First-principles data

Formula; Space group; Functional; Result
Ta4Pd5Pt; Cmmm; DFT-PBEsol; formation energy -0.42 eV per atom
Zr2PtSi2; #127; DFT-r2SCAN; density of states within about 0.2 eV of the Fermi level 0.434 states/eV per atom